With PET-OMat-S (machine-learned potential), we obtain for trigonal CNbSiTi [P3̄m1] a second-order elastic constant C44 of 143.4 GPa, a Poisson's ratio from the Hill-averaged bulk and shear moduli of 0.251, a longitudinal acoustic velocity (polycrystalline average) of 7.582 km s⁻¹, a transverse sound velocity vt of the polycrystalline aggregate of 4.371 km s⁻¹ and a ΘD (elastic) of 605.9 K. With PET-OMat-S (machine-learned potential), we obtain for La3FeSb [P4mm] a second-order elastic constant C44 of 5.03 GPa, a Poisson's ratio from the Hill-averaged bulk and shear moduli of 0.374, a longitudinal acoustic velocity (polycrystalline average) of 2.978 km s⁻¹, a transverse sound velocity vt of the polycrystalline aggregate of 1.335 km s⁻¹ and a ΘD (elastic) of 145.8 K. With DFT (PBEsol), we obtain for tetragonal niobium tetratelluride [P4/mcc] a second-order elastic constant C44 of 11.76 GPa, a Poisson's ratio from the Hill-averaged bulk and shear moduli of 0.272, a longitudinal acoustic velocity (polycrystalline average) of 3.106 km s⁻¹, a transverse sound velocity vt of the polycrystalline aggregate of 1.739 km s⁻¹ and a ΘD (elastic) of 188.4 K. Calculations on tetragonal lithium zinc aluminum sulfide LiZn₂AlS₄ [I4̄2m] with PET-MAD-S 1.6+D3(BJ) (machine-learned potential) yield a second-order elastic constant C44 of 42.94 GPa, a Poisson's ratio from the Hill-averaged bulk and shear moduli of 0.296, a longitudinal acoustic velocity (polycrystalline average) of 5.709 km s⁻¹, a transverse sound velocity vt of the polycrystalline aggregate of 3.073 km s⁻¹ and a ΘD (elastic) of 381.2 K. With DFT (PBEsol), we obtain for trigonal AsBiGaIn [P3m1] a second-order elastic constant C44 of 18.19 GPa, a Poisson's ratio from the Hill-averaged bulk and shear moduli of 0.298, a longitudinal acoustic velocity (polycrystalline average) of 3.454 km s⁻¹, a transverse sound velocity vt of the polycrystalline aggregate of 1.854 km s⁻¹ and a ΘD (elastic) of 198.8 K. With PBEsol+D3(BJ), we obtain for rhombohedral ordered Mg₀.₅Hg₀.₅S [R3̄m] a second-order elastic constant C44 of -4.10 GPa. With MACE-MPA-0 (machine-learned potential), we obtain for CaBi2ZrO6 [R-3] a second-order elastic constant C44 of 42.54 GPa, a Poisson's ratio from the Hill-averaged bulk and shear moduli of 0.276, a longitudinal acoustic velocity (polycrystalline average) of 4.677 km s⁻¹, a transverse sound velocity vt of the polycrystalline aggregate of 2.599 km s⁻¹ and a ΘD (elastic) of 342.7 K. With r2SCAN meta-GGA, we obtain for defect zinc-blende P₄Si₃ a second-order elastic constant C44 of 78.21 GPa, a Poisson's ratio from the Hill-averaged bulk and shear moduli of 0.188, a longitudinal acoustic velocity (polycrystalline average) of 7.853 km s⁻¹, a transverse sound velocity vt of the polycrystalline aggregate of 4.868 km s⁻¹ and a ΘD (elastic) of 602.2 K. With HSE06+D3(BJ), we obtain for LaMnAs [P4/nmm] (remark: doubtful) a second-order elastic constant C44 of 44.14 GPa, a Poisson's ratio from the Hill-averaged bulk and shear moduli of 0.234, a longitudinal acoustic velocity (polycrystalline average) of 4.594 km s⁻¹, a transverse sound velocity vt of the polycrystalline aggregate of 2.707 km s⁻¹ and a ΘD (elastic) of 320.9 K. With SevenNet-l3i5 (machine-learned potential), we obtain for CdZn3Se3Te [R3m] a second-order elastic constant C44 of 16.07 GPa, a Poisson's ratio from the Hill-averaged bulk and shear moduli of 0.336, a longitudinal acoustic velocity (polycrystalline average) of 3.807 km s⁻¹, a transverse sound velocity vt of the polycrystalline aggregate of 1.894 km s⁻¹ and a ΘD (elastic) of 212.0 K. Calculations on tetragonal strontium silver gallium nitride SrAgGaN [P4/nmm] with PET-MAD-S 1.6 (machine-learned potential) yield a second-order elastic constant C44 of 40.15 GPa, a Poisson's ratio from the Hill-averaged bulk and shear moduli of 0.290, a longitudinal acoustic velocity (polycrystalline average) of 4.408 km s⁻¹, a transverse sound velocity vt of the polycrystalline aggregate of 2.396 km s⁻¹ and a ΘD (elastic) of 297.6 K. With EAM (force field), we obtain for tetragonal Ta-Mo compound Ta₄Mo [I4/m] a second-order elastic constant C44 of 92.27 GPa, a Poisson's ratio from the Hill-averaged bulk and shear moduli of 0.334, a longitudinal acoustic velocity (polycrystalline average) of 4.438 km s⁻¹, a transverse sound velocity vt of the polycrystalline aggregate of 2.216 km s⁻¹ and a ΘD (elastic) of 285.1 K. With MACE-MPA-0 (machine-learned potential), we obtain for ZrPtGe [P-62m] a second-order elastic constant C44 of 91.90 GPa, a Poisson's ratio from the Hill-averaged bulk and shear moduli of 0.324, a longitudinal acoustic velocity (polycrystalline average) of 4.619 km s⁻¹, a transverse sound velocity vt of the polycrystalline aggregate of 2.357 km s⁻¹ and a ΘD (elastic) of 302.8 K. With HSE06 hybrid DFT, we obtain for cubic Zr-Pd-Ni-Sn compound ZrPdNiSn [F4̄3m] a second-order elastic constant C44 of 70.08 GPa and a Poisson's ratio from the Hill-averaged bulk and shear moduli of 0.385. Calculations on tetragonal Cl₂F₂PbRb₂ [I4/mmm] with SevenNet-l3i5 (machine-learned potential) yield a second-order elastic constant C44 of 6.17 GPa, a Poisson's ratio from the Hill-averaged bulk and shear moduli of 0.281, a longitudinal acoustic velocity (polycrystalline average) of 3.050 km s⁻¹, a transverse sound velocity vt of the polycrystalline aggregate of 1.684 km s⁻¹ and a ΘD (elastic) of 181.3 K. With PET-OMat-S (machine-learned potential), we obtain for K2CdGeCl6 [R3] a second-order elastic constant C44 of 4.98 GPa, a Poisson's ratio from the Hill-averaged bulk and shear moduli of 0.389, a longitudinal acoustic velocity (polycrystalline average) of 3.470 km s⁻¹, a transverse sound velocity vt of the polycrystalline aggregate of 1.480 km s⁻¹ and a ΘD (elastic) of 162.9 K. Calculations on K3OBr [Pm-3m] with DFT (PBEsol) yield a second-order elastic constant C44 of 10.84 GPa, a Poisson's ratio from the Hill-averaged bulk and shear moduli of 0.236, a longitudinal acoustic velocity (polycrystalline average) of 3.986 km s⁻¹, a transverse sound velocity vt of the polycrystalline aggregate of 2.344 km s⁻¹ and a ΘD (elastic) of 255.6 K. With MACE-MPA-0 (machine-learned potential), we obtain for rhombohedral Mn-Co-Sn compound MnCo₂Sn₄ [R3̄m] a second-order elastic constant C44 of 26.60 GPa, a Poisson's ratio from the Hill-averaged bulk and shear moduli of 0.406, a longitudinal acoustic velocity (polycrystalline average) of 3.361 km s⁻¹, a transverse sound velocity vt of the polycrystalline aggregate of 1.334 km s⁻¹ and a ΘD (elastic) of 171.2 K. Calculations on tetragonal Ti-Pd-Zn compound Ti₃Pd₂Zn [P4mm] with MACE-MPA-0 (machine-learned potential) (remark: doubtful: it relaxed to a cell whose proportions differ from the given one's by over 8%) yield a second-order elastic constant C44 of 76.92 GPa, a Poisson's ratio from the Hill-averaged bulk and shear moduli of 0.349, a longitudinal acoustic velocity (polycrystalline average) of 5.148 km s⁻¹, a transverse sound velocity vt of the polycrystalline aggregate of 2.481 km s⁻¹ and a ΘD (elastic) of 330.9 K. With PET-OMAD-S (machine-learned potential), we obtain for trigonal strontium magnesium silver silicide SrMgAg₂Si₂ [P3̄m1] a second-order elastic constant C44 of 28.60 GPa, a Poisson's ratio from the Hill-averaged bulk and shear moduli of 0.281, a longitudinal acoustic velocity (polycrystalline average) of 4.519 km s⁻¹, a transverse sound velocity vt of the polycrystalline aggregate of 2.495 km s⁻¹ and a ΘD (elastic) of 304.3 K. Calculations on tetragonal ordered Cd₀.₂Hg₀.₈Te [I4̄] with Stillinger-Weber (force field) yield a second-order elastic constant C44 of 18.67 GPa, a Poisson's ratio from the Hill-averaged bulk and shear moduli of 0.338, a longitudinal acoustic velocity (polycrystalline average) of 2.870 km s⁻¹, a transverse sound velocity vt of the polycrystalline aggregate of 1.421 km s⁻¹ and a ΘD (elastic) of 147.0 K. Calculations on rhombohedral Hf-Cu-Ni-Zn compound HfCuNi₃Zn [R3m] with PET-OMat-S (machine-learned potential) yield a second-order elastic constant C44 of 61.53 GPa, a Poisson's ratio from the Hill-averaged bulk and shear moduli of 0.306, a longitudinal acoustic velocity (polycrystalline average) of 4.933 km s⁻¹, a transverse sound velocity vt of the polycrystalline aggregate of 2.610 km s⁻¹ and a ΘD (elastic) of 369.5 K. With PET-OMAD-S (machine-learned potential), we obtain for tetragonal niobium silicide Nb₂Si [I4/mcm] a second-order elastic constant C44 of 87.18 GPa, a Poisson's ratio from the Hill-averaged bulk and shear moduli of 0.311, a longitudinal acoustic velocity (polycrystalline average) of 5.690 km s⁻¹, a transverse sound velocity vt of the polycrystalline aggregate of 2.980 km s⁻¹ and a ΘD (elastic) of 393.6 K. Calculations on tetragonal ordered HgS₀.₇₅Te₀.₂₅ [P4̄m2] with Stillinger-Weber (force field) yield a second-order elastic constant C44 of 25.05 GPa, a Poisson's ratio from the Hill-averaged bulk and shear moduli of 0.354, a longitudinal acoustic velocity (polycrystalline average) of 3.282 km s⁻¹, a transverse sound velocity vt of the polycrystalline aggregate of 1.561 km s⁻¹ and a ΘD (elastic) of 174.3 K. Calculations on NaMgSb [F-43m] with DFT (PBEsol) yield a second-order elastic constant C44 of 20.80 GPa, a Poisson's ratio from the Hill-averaged bulk and shear moduli of 0.246, a longitudinal acoustic velocity (polycrystalline average) of 4.279 km s⁻¹, a transverse sound velocity vt of the polycrystalline aggregate of 2.484 km s⁻¹ and a ΘD (elastic) of 271.5 K. Calculations on tetragonal OSb₂Sr₄ [I4mm] with SevenNet-0+D3(BJ) (machine-learned potential) (remark: doubtful) yield a second-order elastic constant C44 of 13.44 GPa, a Poisson's ratio from the Hill-averaged bulk and shear moduli of 0.310, a longitudinal acoustic velocity (polycrystalline average) of 3.838 km s⁻¹, a transverse sound velocity vt of the polycrystalline aggregate of 2.015 km s⁻¹ and a ΘD (elastic) of 216.7 K. Calculations on tetragonal Zn-Ti-Ta compound ZnTiTa [P4/nmm] with MACE-MPA-0 (machine-learned potential) yield a second-order elastic constant C44 of 43.09 GPa, a Poisson's ratio from the Hill-averaged bulk and shear moduli of 0.354, a longitudinal acoustic velocity (polycrystalline average) of 3.982 km s⁻¹, a transverse sound velocity vt of the polycrystalline aggregate of 1.891 km s⁻¹ and a ΘD (elastic) of 247.7 K. Calculations on tetragonal nickel hafnium nitride NiHfN₂ [I4₁/amd] with PET-OMat-S (machine-learned potential) (remark: not the ground state) yield a second-order elastic constant C44 of 54.33 GPa, a Poisson's ratio from the Hill-averaged bulk and shear moduli of 0.325, a longitudinal acoustic velocity (polycrystalline average) of 4.872 km s⁻¹, a transverse sound velocity vt of the polycrystalline aggregate of 2.480 km s⁻¹ and a ΘD (elastic) of 377.1 K. With SOGGA, we obtain for Cd2Hg4STe5 [P3m1] a second-order elastic constant C44 of 12.11 GPa, a Poisson's ratio from the Hill-averaged bulk and shear moduli of 0.361, a longitudinal acoustic velocity (polycrystalline average) of 2.946 km s⁻¹, a transverse sound velocity vt of the polycrystalline aggregate of 1.375 km s⁻¹ and a ΘD (elastic) of 144.6 K. With PET-OMat-S (machine-learned potential), we obtain for hexagonal AsC₂SbSc₄ [P6̄m2] a second-order elastic constant C44 of 63.92 GPa, a Poisson's ratio from the Hill-averaged bulk and shear moduli of 0.238, a longitudinal acoustic velocity (polycrystalline average) of 6.244 km s⁻¹, a transverse sound velocity vt of the polycrystalline aggregate of 3.662 km s⁻¹ and a ΘD (elastic) of 467.3 K. With PET-MAD-S 1.6 (machine-learned potential), we obtain for WCu2Ag [P4/mmm] a second-order elastic constant C44 of 96.89 GPa, a Poisson's ratio from the Hill-averaged bulk and shear moduli of 0.334, a longitudinal acoustic velocity (polycrystalline average) of 4.428 km s⁻¹, a transverse sound velocity vt of the polycrystalline aggregate of 2.212 km s⁻¹ and a ΘD (elastic) of 307.2 K. Calculations on tetragonal Cd-Ag-Zn compound Cd₂AgZn [P4mm] with DFT (PBEsol) yield a second-order elastic constant C44 of 19.61 GPa, an unscreened plasma energy averaged over polarisation directions of 8.583 eV, a ħω_p,ab of 8.565 eV, a bare c-axis plasma frequency ωp,c of 8.620 eV, a directionally averaged resistivity–mean free path product of 9.645 10⁻¹⁶ Ω m² and a basal-plane ρλ of 9.693 10⁻¹⁶ Ω m².